| Compound | Space group | System | measured | Theory | Remark | Result |
|---|---|---|---|---|---|---|
| CuPt | P4/mmm, No. 123 | - | - | EAM (force field) | - | volume 12.8 Å³ per atom |
| HfNb3N4 | Imm2, No. 44 | (100) face, 6.0 Å thick | - | DFT (r2SCAN) | doubtful: it includes the strain energy of another functional's geometry | surface energy 2.60 J/m² |
| Pt3Se4Te2 | C2/m | (100) surface, 13.4 Å film | - | DFT (PBE) | - | density of states within about 0.2 eV of the Fermi level 0.391 states/eV per atom |
| Ti2CS | P63/mmc, No. 194 | (11-20) face, 7.9 Å thick | bulk Ti2CS (MAX phase, P63/mmc): band gap = 0 eV (a metal, no gap) | DFT (r2SCAN) | - | calculated band gap 0.00 eV |
| Sn3SSe5 | R3, No. 146 | - | - | PBE+D3(BJ) | - | volume 25.0 Å³ per atom |
| manganese selenate (MnSeO4) | Cmcm, No. 63 | neutral Mn vacancy (VMn), vs. pure elements, 36 atoms/cell | - | DFT (PBEsol) | not the ground state | defect formation energy 1.96 eV |
| AuCuSn2 | Imm2, No. 44 | (010) face, 10.5 Å thick | - | DFT (PBE) | - | surface energy 0.92 J/m² |
| Ga3As2Sb | Cc | (010) surface, 3.6 Å film | - | BLYP | doubtful: it includes the strain energy of another functional's geometry | surface energy 0.20 J/m² |
| PdAu | P4/nmm, No. 129 | (100) face, 5.7 Å thick | - | DFT (LDA) | - | work function 5.61 eV |
| MgZn4S5 | R3m | (11-20) surface, 5.8 Å film | - | HSEsol | - | electron affinity 3.03 eV |
| indium fluoride (InF3) | R-3c, No. 167 | Ga substitutional on In (GaIn), substituted fraction x = 1/8 | undoped InF3 (R-3c): band gap = 8.2 eV | DFT (PBE) | - | calculated widest gap near the Fermi level 3.789 eV; calculated gap between filled and empty levels 3.789 eV |
| zinc metasilicate (ZnSiO3) | C2/m, No. 12 | - | - | DFT (PBEsol) | - | mean distance from Zn to its 6 nearest neighbours 2.236 Å |
| ZrTiSe2S2 | P3m1, No. 156 | P substitutional on S (PS) (site 3 of 4), substituted fraction x = 1/12 | - | PBE+D3(BJ) | - | density of states within about 0.4 eV of the Fermi level 0.318 states/eV per atom |
| In2GaAlN4 | Pm, No. 6 | neutral In-on-Ga antisite (InGa), vs. pure elements, 32 atoms/cell | - | DFT (PBEsol) | - | defect formation energy 1.40 eV |
| GeSi2 | P-3m1, No. 164 | neutral interstitial Si (Si_i), in the silicon-rich limit, using a cell of 24 atoms | - | SevenNet-0 (machine-learned potential) | - | defect formation energy 2.64 eV |
| LaPd2Ge2 | I4/mmm, No. 139 | (100) face, 8.8 Å thick | - | DFT (PBE) | - | work function 3.97 eV |
| WTaSe2Te2 | P3m1 | Bi substituting for Se (next to 3 W), 1 in 8 | - | DFT (r2SCAN) | doubtful: it includes the strain energy of another functional's geometry | substitution energy 2.21 eV |
| MoReSe4 | Cm | sheet, 2 layers | - | PBE+D3(BJ) | - | cleavage energy 0.60 J/m² |
| gold(I) sulfate (Au2SO4) | Fddd, No. 70 | two-dimensional crystal, 2 ML | - | hybrid DFT (HSE06) | - | calculated band gap 2.71 eV |
| Nb2CN | Pmm2, No. 25 | neutral H interstitial (H_i), 32-atom supercell | - | DFT (PBE) | - | largest shift of a host atom 0.049 Å |
| HfSnO4 | Pmn21 | - | - | MACE-MPA-0+D3(BJ) (machine-learned potential) | - | energy of formation -2.84 eV per atom |
| L21 LuCu2In | - | (110) face, 9.3 Å thick | - | DFT (PBE) | - | mean distance to the nearest neighbour 2.799 Å; distance between the film's outermost nuclei 7.222 Å; shortest distance between two atoms 2.780 Å |
| lead bromide (PbBr2) | R-3m, No. 166 | two-dimensional crystal, 1L | - | rev-vdW-DF2 | - | ionization potential 7.20 eV |
| In5GaN6 | Pmm2 | Se substituting for N (site 2 of 4), 1 in 12 | - | DFT (PBE) | - | substitution energy 0.38 eV |
| germanium-I | - | (001) face, 7.2 Å slab, dangling bonds saturated with H | - | DFT (LDA) | - | ionization potential 5.03 eV |
| InGaTe2 | R-3m | Zn substituting for Ga, 1 in 7 | - | DFT (PBE) | - | density of states within about 0.4 eV of the Fermi level 0.382 states/eV per atom |
| NaLiTa2O6 | R3, No. 146 | neutral Ta-on-Li antisite (TaLi), 40-atom supercell | - | DFT (PBE) | - | mean outward shift of the defect site's first shell of neighbours -0.097 Å; largest shift of a host atom 0.253 Å |
| CoWP | Pnma, No. 62 | (001) face, 13.4 Å thick | - | DFT (PBEsol) | - | work function 4.40 eV |
| V3MoO6 | R3, No. 146 | - | - | DFT (r2SCAN) | doubtful | energy of formation -2.46 eV per atom |
| W2Mo | I4/mmm, No. 139 | (001) face, 14.2 Å thick | - | DFT (PBEsol) | - | density of states within about 0.2 eV of the Fermi level 0.828 states/eV per atom |
| SnSiGe2 | P3m1 | - | - | DFT (PBEsol) | - | density of states at the Fermi level 0.055 states/eV per atom |
| Al3As2P | Cmc21, No. 36 | - | - | GFN1-xTB (tight binding) | - | volume 21.5 Å³ per atom |